First-principles data

Formula	Case	Theory	Remark	Result
initially unpassivated NiAl(110) with hydrogen adsorbed to an areal density of 26.0 atoms/nm²	reaction 1/2 H2(g) → H(surface), lateral cell area of 0.92 nm²	RPBE//r²SCAN+rVV10	r2SCAN+rVV10 missed its lab check; a rebuilt layer, which a real surface needn't reach	average reaction energy from zero to this coverage 0.17 eV; average reaction energy from 17.3 per nm² to this coverage 0.51 eV
substitutional Ta at the Al site 5.5 Å below the Al-terminated γ-TiAl(110) surface	orientation given in four-atom-cell notation	r²SCAN+rVV10 on rescaled rev-vdW-DF2 geometries	the same calculation in rev-vdW-DF2 missed its lab check on pure metals; the slab may have a lower magnetic state	Ta_Al defect formation energy with chemical potentials from solid Ta and solid Al 1.22 eV
HfCl₄ adsorbed on the clean W(110) surface	molecular adsorption, coverage 0.88 nm⁻²	vdW-DF2	the same calculation in r2SCAN+rVV10 missed its lab check	E_ads (negative for stable adsorption) -1.67 eV
complex of NiH(CH₂CHCH₂) with AlH₂(CH₂CHCH₂) formed when Ni(CH₂CHCH₂)₂ and AlH₃ exchange ligands in the gas phase	singlet state	r²SCAN-D4//ωB97X-D3(BJ)	not checked against measurements	ΔH_298 with respect to the isolated reactants -114.3 kJ/mol